Relaxed structures from a DFT study of these cases:
- bulk tetragonal (P4mm) BaTiO3; stress-free
- bulk fcc Pt; stress-free
- a shorted capacitor of tetragonal (P4mm) BaTiO3 (001) between Pt(001) electrodes; 17 cation planes thick, ending in TiO2, fcc Pt strained to fit the film, abrupt single-domain model

They can include metastable forms, forms that only their symmetry keeps from distorting, and reference structures, such as a clean host or a free molecule. Many lattices were held, and may come from another functional. Learned potentials proposed many of the starting structures, and made any amorphous part.

A periodic stack of film and electrode (8 Ba, 1 Nb, 26 O, 10 Pt and 8 Ti atoms), relaxed in r2SCAN+rVV10 with its third lattice vector free:
53
Lattice="3.9652 0 0 0 3.9652 0 0 -1.9826 45.3053" pbc="T T T"
O 1.983 0 1.932
O 0 1.983 1.931
Ti 1.983 1.983 2.081
O 1.983 1.983 3.91
Ba 0 0 4.051
O 1.983 0 6.002
O 0 1.983 6.002
Ti 1.983 1.983 6.153
O 1.983 1.983 7.981
Ba 0 0 8.12
O 1.983 0 10.072
O 0 1.983 10.073
Ti 1.983 1.983 10.224
O 1.983 1.983 12.052
Ba 0 0 12.191
O 1.983 0 14.143
O 0 1.983 14.143
Ti 1.983 1.983 14.294
O 1.983 1.983 16.122
Ba 0 0 16.262
O 1.983 0 18.213
O 0 1.983 18.213
Ti 1.983 1.983 18.365
O 1.983 1.983 20.193
Ba 0 0 20.332
O 1.983 0 22.284
O 0 1.983 22.284
Ti 1.983 1.983 22.434
O 1.983 1.983 24.262
Ba 0 0 24.401
O 1.983 0 26.357
O 0 1.983 26.357
Ti 1.983 1.983 26.508
O 1.983 1.983 28.33
Ba 0 0 28.471
O 1.983 0 30.423
O 0 1.983 30.424
Nb 1.983 1.983 30.799
Pt 1.983 1.983 33.212
Pt 0 0 33.36
Pt 1.983 0 35.242
Pt 0 1.983 35.253
Pt 0 0 37.171
Pt 1.983 1.983 37.22
Pt 1.983 0 39.138
Pt 0 1.983 39.129
Pt 0 0 41.143
Pt 1.983 1.983 41.127
O 0 0 43.239
O 1.983 1.983 43.244
Ti 1.983 0 43.303
O 1.983 0 45.149
Ba 0 1.983 45.294

A periodic stack of film and electrode (8 Ba, 1 Nb, 26 O, 10 Pt and 8 Ti atoms), relaxed in r2SCAN+rVV10 with its third lattice vector free:
53
Lattice="3.9652 0 0 0 3.9652 0 0 -1.9826 45.2936" pbc="T T T"
O 1.983 1.983 0.095
Ti 1.983 1.983 1.919
O 1.983 0 2.068
O 0 1.983 2.068
Ba 0 0 4.025
O 1.983 1.983 4.163
Ti 1.983 1.983 5.991
O 1.983 0 6.141
O 0 1.983 6.141
Ba 0 0 8.095
O 1.983 1.983 8.234
Ti 1.983 1.983 10.062
O 1.983 0 10.213
O 0 1.983 10.212
Ba 0 0 12.164
O 1.983 1.983 12.302
Ti 1.983 1.983 14.131
O 1.983 0 14.281
O 0 1.983 14.281
Ba 0 0 16.232
O 1.983 1.983 16.369
Ti 1.983 1.983 18.198
O 1.983 0 18.348
O 0 1.983 18.348
Ba 0 0 20.3
O 1.983 1.983 20.438
Ti 1.983 1.983 22.266
O 1.983 0 22.416
O 0 1.983 22.416
Ba 0 0 24.367
O 1.983 1.983 24.506
Ti 1.983 1.983 26.335
O 1.983 0 26.482
O 0 1.983 26.483
Ba 0 0 28.424
O 1.983 1.983 28.567
Ti 1.983 1.983 30.413
O 1.983 0 30.472
O 0 1.983 30.474
Pt 1.983 0 32.588
Pt 0 1.983 32.568
Pt 0 0 34.584
Pt 1.983 1.983 34.574
Pt 1.983 0 36.493
Pt 0 1.983 36.547
Pt 0 0 38.464
Pt 1.983 1.983 38.475
Pt 0 1.983 40.355
Pt 1.983 0 40.512
Nb 1.983 0 42.926
O 0 0 43.297
O 1.983 1.983 43.298
Ba 0 1.983 45.251
